Simulation summary

PBEsol on rescaled r2SCAN geometries predicts that the Al-S complex formed by replacing two Mo atoms with one Al and one S in molybdenum [Im-3m, No. 229] (108-site supercell, 4.62 Å apart, on lattice sites 4.46 Å apart, sharing 2 host neighbours) (remark: the same calculation in r2SCAN missed its lab check on indium's pairs in Cu and Ag; may not be converged with the k-mesh) has a binding energy of the complex (positive if association is favoured) of -0.001 eV. RPBE on r2SCAN+rVV10 geometries gives Zr/1H-MoTe2 monolayer with one upper-face Te monovacancy (one Zr atom, no substrate) (remark: the same calculation in r2SCAN+rVV10 missed its lab check) an adsorption energy at the most stable site, relative to the isolated atom (positive = bound) of 6.20 eV, an ETS (through-sheet penetration, free atom = 0) of -1.80 eV, an energy at the most stable site relative to an adatom on the pristine sheet of -4.42 eV and an energy relative to an adatom on the pristine sheet at the transition state for passing through of -0.03 eV.